DFT results

crystal  symmetry  case  theory  remark  result
indium antimonide (InSb)  -  film with its surfaces parallel to the (100) planes, about 12 Å thick, with arsenic in place of the outermost antimony  PBE  -  density of electronic states g(E) within roughly 0.2 eV on either side of the Fermi level 0.445 states/eV per atom
TaTiAl8 intermetallic  #10  -  PBE  -  a 5.125 Å; cell parameter along the b axis 2.940 Å; unit-cell parameter c 11.30 Å; theoretical density 4.386 g/cm³; avg. NN distance r_NN 2.795 Å; interaxial angle β in the conventional cell 98.68 degrees
In2GaB3N3P3  P31m  -  r2SCAN  -  V/N 13.2 Å^3/atom
lead germanide (PbGe)  #216  -  PBE  -  density of electronic states g(E) within roughly 0.4 eV on either side of the Fermi level 0.204 states/eV per atom
indium gallium aluminum antimonide (In2GaAl2Sb5)  #8  -  PET-OMat-S (machine-learned potential)  -  Hill shear modulus 23.28 GPa; Hill-averaged Young's modulus 59.12 GPa; maximum zone-centre phonon frequency ω_max of the modelled cell 294.6 cm^-1; mixing energy relative to In3Al2Sb5 and Ga3Al2Sb5 in the Imm2 structure 3.756 meV/atom; Poisson's ratio (Voigt–Reuss–Hill average) 0.270; estimated Vickers hardness (empirical correlation) 3.515 GPa
Cs2Ag4Cl4IBr  #6  -  PBEsol  -  V/N 31.0 Å^3/atom
delafossite PtCoO2  -  -  PBEsol  doubtful  density of electronic states g(E) within roughly 0.2 eV on either side of the Fermi level 0.193 states/eV per atom
Mn5Si3-type Y5Si3  -  -  LDA  -  density of electronic states g(E) within roughly 0.4 eV on either side of the Fermi level 0.679 states/eV per atom
NiPb3P4  I-42m  (100) surface, 8.9 Å film  PBE  -  avg. NN distance r_NN 2.393 Å; film thickness (nucleus to nucleus) 7.468 Å; shortest interatomic distance 2.138 Å
ordered ZnSe0.4Te0.6  #160  -  PET-MAD-S 1.6+D3(BJ) (machine-learned potential)  -  bulk elastic modulus 54 GPa
WIrO4  P-421m  (100) surface, 4.6 Å film  CHGNet 0.3.0 (machine-learned potential)  -  E_surf 0.87 J m⁻²
Gd2O2Se  P-3m1  F substituting for O, 8.33% F  PBEsol  -  a 3.867 Å; unit-cell parameter c 6.814 Å; average of the 4 shortest interatomic distances from the doping site 2.413 Å; ΔV/V (per-atom volumes) 0.835 %